DFT-r2SCAN predicts that a sheet of BiOI (bismuth oxyiodide) (biaxial in-plane strain ε = +1.5%) has a harmonic mean of the directional hole effective masses of 0.531 m0, a total energy per atom referenced to zero strain of 4.130 meV per atom and an average in-plane stress (tensile positive) of 1.760 N/m. DFT-r2SCAN predicts that tetragonal LaPtGaN (P4/nmm) (ε_[100] = +2.4%, uniaxial) has a c lattice constant of 8.903 Å, a theoretical density of 9.762 g cm⁻³, a ⟨d_NN⟩ of 2.170 Å, a distance from gallium to the closest atom in its first coordination shell of 1.931 Å, a largest Ga–ligand distance in the first coordination shell of 1.931 Å and an avg. transverse strain ε_T of -0.858 %. DFT-PBEsol gives monoclinic Ga2Al4N3P3 (Cm) ((100) biaxial strain, ε = +1%) a volume of 15.2 Å3/atom. DFT-r2SCAN predicts that rhombohedral Mg2SnHg2S5 (R3m) (at a pressure of 12 GPa) has an a of 3.686 Å, a c lattice constant of 45.93 Å, a theoretical density of 6.719 g cm⁻³, a ⟨d_NN⟩ of 2.582 Å, a distance from sulfur to the closest atom in its first coordination shell of 2.504 Å and a largest S–ligand distance in the first coordination shell of 2.754 Å. DFT-PBEsol gives trigonal In5GaSb5As (P3m1) ((0001) biaxial strain, ε = +1.5%) a total energy per atom referenced to zero strain of 3.971 meV per atom and an average in-plane stress (tensile positive) of 1.267 GPa. DFT-PBEsol gives tetragonal Ni2Ir4GaAl (P4/mmm) an elastic constant C11 of 435.1 GPa, an elastic constant C12 of 101.5 GPa, an elastic constant C13 of 242.1 GPa, an elastic constant C33 of 295.8 GPa, an elastic constant C44 of 167.3 GPa and a Poisson's ratio (Voigt–Reuss–Hill average) of 0.355. PET-OMat-S (machine-learned potential) predicts that orthorhombic Ca4NiAg3 (Pmm2) has a volume of 25.9 Å3/atom. GLLB-SC gives chalcopyrite silver gallium sulfide a calculated band gap of 2.31 eV. As measured, AgGaS2 (I-42d) has a band gap of 2.62 eV (298 K). rev-vdW-DF2 gives orthorhombic PtNO2F6 (Cmmm) (ε_[010] = +0.8%, uniaxial) a density of states N(E) averaged over approximately E_F ± 0.2 eV of 0.709 states/eV per atom, a spin polarization near E_F of -71.43 %, a maximum local spin moment of 0.455 μ_B, a total energy per atom referenced to zero strain of -0.022 meV per atom and a uniaxial tensile stress (negative in compression) of 0.280 GPa. HSE06+D3 gives MgIn2SnO6 (P-3m1) (on the lattice of MgGa2SnO6) a calculated band gap of 2.35 eV. AM05 predicts that tetragonal Au4Pb (I4/m) has a density of states N(E) averaged over approximately E_F ± 0.2 eV of 0.317 states/eV per atom. DFT-HSE06 gives CaCrF6 (R-3) (remark: doubtful: it relaxed to a cell whose proportions differ from the given one's by over 8%) a magnetic moment of 0.25 μB/atom. DFT-HSE06 gives hexagonal MgLi5 (P-62m) a calculated band gap of 0.00 eV. evGW@r²SCAN predicts that monoclinic SrAuO2 (C2/m) has a calculated direct gap E_g,dir of 4.030 eV. DFT-HSE06 predicts that monoclinic KVSe2O8 (C2/m) (in the unit cell of KVS2O8) has a calculated band gap of 3.03 eV. DFT-HSE06 gives tetragonal Y2MnPd4As3 (P-4m2) (remark: doubtful: it includes the strain energy of another functional's geometry) a formation energy from the elements of -1.02 eV/atom. PET-OMAD-S (machine-learned potential) predicts that LuSe2 (Pma2) has a volume of 21.6 Å3/atom. DFT-PBEsol predicts that tetragonal RbAgC2 (P4_2/mmc) (in the unit cell of CsAgC2) has an effective mass of electrons of 0.45 m0. HSE03 gives TaPtS4 (P2/m) a density of states N(E) averaged over approximately E_F ± 0.2 eV of 0.466 states/eV per atom. DFT-PBEsol predicts that monoclinic MnFeCo3Ni3 (C2/m) has a volume of 10.6 Å3/atom. PET-OMat-S+D3(BJ) (machine-learned potential) predicts that cubic Xe (xenon) (Fm-3m) has a volume of 62.8 Å3/atom. DFT-r2SCAN gives orthorhombic ZrPtSb (Pnma) (remark: doubtful: it relaxed to a cell whose proportions differ from the given one's by over 8%) a density of states N(E) averaged over approximately E_F ± 0.4 eV of 0.599 states/eV per atom, an isotropic shear modulus μ (Hill approximation) of 30.29 GPa, a VRH Young's modulus of 84.92 GPa, a Poisson's ratio (Voigt–Reuss–Hill average) of 0.402, a longitudinal wave speed c_L in a polycrystal of 4.060 km/s and a polycrystalline shear wave velocity of 1.643 km/s. MS0 predicts that Ir3RuS8 (R-3) has a density of states N(E) averaged over approximately E_F ± 0.4 eV of 0.596 states/eV per atom. PET-OMat-S (machine-learned potential) predicts that tetragonal CoRu2Ag (P4/mmm) has a formation energy from the elements of 0.41 eV/atom.